Computed values

AcCN2F (P21/m)
functional: r2SCAN
hole mass (harmonic mean over directions): 1.017 m_e

O4 Se1 Te1 (Ima2, #46)
functional: PBEsol
hole mass (harmonic mean over directions): 1.291 m_e

F4 Nb1 O1 Tl1 (C2, #5)
functional: r2SCAN
hole mass (harmonic mean over directions): 1.467 m_e

ordered AlAs0.6Sb0.4 (R3m, #160)
functional: r²SCAN-L
hole mass (harmonic mean over directions): 0.258 m_e

Bi1 Ir1 S1 (Pca21, #29)
functional: MVS
hole mass (harmonic mean over directions): 0.434 m_e

Ba1 Cd2 Cs2 O4 (C2/m, #12)
functional: LDA
remark: doubtful
hole mass (harmonic mean over directions): 1.957 m_e

ordered Cd0.8Mg0.2S0.6Te0.2Se0.2 (Cm, #8)
functional: PBEsol
remark: doubtful
hole mass (harmonic mean over directions): 0.306 m_e

K5AuO2Te (P4/mmm)
functional: OFR2
hole mass (harmonic mean over directions): 1.966 m_e

H2 Pd1 Rb2 (I4/mmm, #139)
functional: optPBE-vdW
hole mass (harmonic mean over directions): 2.024 m_e

Sc1 Te3 Y1 (P21/m, #11)
functional: r2SCAN
hole mass (harmonic mean over directions): 0.394 m_e

Be1 Se1 Te3 Zn3 (Cm, #8)
functional: vdW-DF3-opt1
hole mass (harmonic mean over directions): 0.278 m_e

Ba1 Sn2 Te3 (Pmc21, #26)
functional: r2SCAN
hole mass (harmonic mean over directions): 0.650 m_e